DFT results

At the DFT (r2SCAN) level, hexagonal Ge$_2$PtTh$_2$ (space group No. 194) shows a magnetization M of 0.00 μ_B/atom.

At the DFT-PBEsol level, cubic Ca$_4$InP$_6$Rh$_6$ (space group No. 229) shows a magnetization M of 0.00 μ_B/atom.

According to r2SCAN+rVV10, KAsF6 (space group P3m1) has a magnetization M of 0.00 μ_B/atom.

According to DFT (r2SCAN), ZnSi2As2 (space group P2221) has a magnetization M of 0.00 μ_B/atom.

According to DFT (r2SCAN), orthorhombic Sn$_4$Sr (space group No. 63) has a magnetization M of 0.00 μ_B/atom.

At the DFT-PBE level, orthorhombic MgNi$_2$Y$_2$ (space group No. 65) shows a magnetization M of 0.00 μ_B/atom.

At the r2SCAN+rVV10 level, tetragonal MoSeTa (space group No. 129) shows a magnetization M of 0.00 μ_B/atom.

At the r2SCAN+rVV10 level, trigonal LiSe$_3$Sn$_2$ (space group No. 164) shows a magnetization M of 0.00 μ_B/atom.